## β-Si3N4(0001) with 6.0 NH2 and 6.0 NH per nm², band of the C-H stretch of CH3 bonded to N (the highest in wavenumber of 3 such; 3 modes per cell) at the reacting site after the step N-H* + Hf(NMe2)4 → N-Hf(NMe2)3* + HNMe2, 1.5 nm² cell
DFT (PBEsol) results
remark: the product may have lower forms
mean bond distance of the stretching bonds: 1.103 Å

## H-capped Si(111) (every first-layer Si bearing a single H), ordered monolayer of the alkyne C8H6 (Si-H* + R-C≡CH → Si-CH=CHR*, R = phenyl), 2-molecule cell, 3.91 molecules/nm²
BEEF-vdW on rev-vdW-DF2 geometries results
remark: this kind of calculation missed its lab check; such changes were mostly too negative
Φ$_{coated}$ − Φ$_{uncoated}$ (step in E$_{vac}$ at zero band bending): -0.92 eV

## gaseous Cu(OH)(dmap), name: (1-dimethylamino-2-propoxo)(hydroxo)copper
ωB97M-V//ωB97X-D3(BJ) results
ΔE for anion relaxation from the neutral geometry to a rearranged structure: -0.74 eV

## gas-phase reaction Zn(iPr)Cl → ZnHCl + propene
ωB97M(2)//PBE0-D3(BJ) results
remark: not checked against measurements
one-step enthalpy of the transition state relative to the reactants at 298 K: 219.6 kJ mol⁻¹

## V_O defect in amorphous In-Ga-Zn oxide, In/Ga/Zn = 1/1/2, 162-atom supercell, sample 1, E$_{F}$ at the CBM, referenced to ½O$_{2}$
DFT (r2SCAN) results
remark: a learned potential made the glass; not checked against measurements; corrected for the glass's own relaxation
E$_{form}$,min + E$_{mig}$ (long-range), charge +2: 3.33 eV

## Cu in Fm$\bar{3}$m, Ru_Cu-O_i pair, supercell of 108 sites, pair distance 2.00 Å, 4 shared host neighbours, O with 5 neighbouring Cu
PBEsol on rescaled r2SCAN geometries results
remark: not checked against measurements
binding energy (positive for attraction): 0.044 eV

## MeNHNH2 adsorbed on α-cristobalite SiO2(101) with 4.9 single silanols per nm², coverage 0.61 × 10¹⁴ cm⁻², molecular state
RPBE-D3//r2SCAN+rVV10 results
remark: the same calculation in r2SCAN+rVV10 missed its lab check
adsorption energy E$_{ads}$ (negative = exothermic): -0.91 eV

## amorphous In-Ga-Zn oxide (In:Ga:Zn = 3:1:1), O atom (neighbours Ga at 1.80 Å (which has 4 O), In at 2.06 Å (4 O), Zn at 2.06 Å (5 O); 3.22 Å from the defect) at an O vacancy (charge 0; the missing O was bonded to 3 In and 1 Ga; nearest metals Ga at 1.6 Å, In at 1.8 Å, In at 2.4 Å, In at 2.7 Å and In at 3.4 Å)
LAK on r2SCAN geometries results
remark: such values missed their lab check; a learned potential made the glass
¹⁷O quadrupolar coupling constant C_Q: 4.62 MHz
η$_{Q}$: 0.64

## InAs (F-43m) with Ge on 1.56% of the As sites (2.8×10²⁰ cm⁻³), periodic array of neutral dopants, at the undoped r2SCAN+rVV10 lattice, no spin-orbit coupling
LAK on r2SCAN geometries results
remark: the same calculation in HSE06 missed its lab check
calculated doping-induced band gap change between the host-like band edges: -0.047 eV

## dual cation-doped m-ZrO$_{2}$ (P21/c) with La on 12.5% and Ce on 6.25% of cation sites and charge-compensating vacancies on 3.12% of O sites, unstressed, disorder represented by a single Zr$_{26}$La$_{4}$Ce$_{2}$O$_{62}$ quasirandom cell
HSE06 on r2SCAN+rVV10 geometries results
remark: not checked against measurements; the polar phase is strongly distorted
HOMO offset relative to the polar orthorhombic Pca2_1 phase, with levels aligned at the anions: -0.10 eV
anion-aligned conduction band edge, with the polar Pca21 phase's conduction band edge as zero: 0.24 eV

## substitutional hydrogen on an oxygen site, H_O, in amorphous indium gallium zinc oxide (In:Ga:Zn = 1:4:1), H bound to a pair of Ga atoms at distances of 1.58 and 2.11 Å, q = +1, no O closer to H than the one at 2.52 Å
DFT (r2SCAN) results
remark: a learned potential made the glass; this method's wavenumbers just missed their lab check
highest harmonic wavenumber of H: 1798 cm-1
net atomic charge of H from Bader analysis: -0.43 e

## Cu ad-cluster of 2 atoms on Ir(111), unreacted with the surface
DFT (PBEsol) results
remark: the same calculation in r2SCAN+rVV10 missed its lab check
energy of the heaped or upright form less the flat-lying form: 2.24 eV